DFT-PBEsol run on GaAlSb2 (P-4m2) finished: electron effective mass m* = 0.11 mₑ
mBJ run on In1 N2 Sc1 (P-4m2, #115) finished: electron effective mass m* = 0.35 mₑ
DFT-PBE run on As1 B3 Sb2 (Imm2, #44) finished: electron effective mass m* = 0.30 mₑ
MS2 run on Ca1 O4 Zn3 (P-43m, #215) finished: electron effective mass m* = 0.24 mₑ
DFT-PBE run on antifluorite sodium selenide, under 1 GPa finished: electron effective mass m* = 0.24 mₑ
LDA (VWN) run on half-Heusler ScNiSb (remark: doubtful: the gap is so narrow that the bands may be inverted) finished: electron effective mass m* = 0.83 mₑ
DFT-PBE run on defect chalcopyrite zinc thiogallate finished: electron effective mass m* = 0.22 mₑ
PBE+D3(BJ) run on B4 magnesium sulfide finished: electron effective mass m* = 0.26 mₑ